* TiNi4Cu in F-43m, neutral Cu vacancy, 24-atom cell, from the pure elements: LAK (remark: doubtful: it includes the strain energy of another functional's geometry) formation energy 1.87 eV
* W2Mo2GeSi7 in P4mm, tetragonal, neutral W vacancy (next to 4 Ge and 6 Si), 48-site supercell, all Δμ = 0 relative to the elemental phases: r2SCAN meta-GGA formation energy 3.19 eV
* PbPoMnO6 in P312, trigonal, neutral O self-interstitial, 27-site supercell, all Δμ = 0 relative to the elemental phases: TM (remark: doubtful: it includes the strain energy of another functional's geometry) formation energy 2.57 eV
* TaV2W3 in P4/mmm, tetragonal, neutral vanadium vacancy, 24-site supercell, all Δμ = 0 relative to the elemental phases: BEEF-vdW (remark: doubtful: it includes the strain energy of another functional's geometry) formation energy 3.93 eV
* Sc4In3N7 in Imm2, orthorhombic, neutral N vacancy (site 1 of 7), 28-site supercell, all Δμ = 0 relative to the elemental phases: r2SCAN meta-GGA formation energy 2.60 eV
* AgIn3As2S2 in P-4m2, tetragonal, neutral In vacancy (next to 2 As and 2 S), 32-site supercell, all Δμ = 0 relative to the elemental phases: MS-B86bl (remark: doubtful: it includes the strain energy of another functional's geometry) formation energy 3.23 eV
* SrCoAsO6 in P312, trigonal, neutral Co self-interstitial, 27-site supercell, all Δμ = 0 relative to the elemental phases: DFT (PBEsol) formation energy -3.46 eV
* NaCuZr2F11 in P-1, triclinic, neutral Ar interstitial, 30-site supercell, all Δμ = 0 relative to the elemental phases: HSE06 hybrid DFT (remark: doubtful: it includes the strain energy of another functional's geometry) formation energy 1.89 eV